Computed values

| crystal | system | method | remark | result |
|---|---|---|---|---|
| 2×1-reconstructed Si(100) with each dimer atom terminated by one H | reaction Si-H* + B2H6 → Si-B2H5* + H2 (ligand exchange on a hydrogen-ended surface), 1.18 nm² cell | r²SCAN+rVV10 | not checked against measurements | adsorption energy before reaction (negative if bound) -0.18 eV |
| α-cristobalite SiO2(101) with 4.9 single Si-OH groups per nm² | reaction O-AlMe2* + H → O-AlMe(CH2)* + H2 (hydrogen abstraction by a radical; following O-H* + AlMe3 → O-AlMe2* + CH4; the grafted Al is bonded to one O and one OH of the surface), 1.63 nm² cell | r²SCAN+rVV10 | not checked against measurements | adsorption energy before reaction (negative if bound) -0.09 eV; reaction energy (from the separated reactants to the separated products) -0.27 eV; reaction energy (from the separated reactants to the adsorbed products, before desorption) -0.34 eV; desorption energy of the gaseous product 0.07 eV |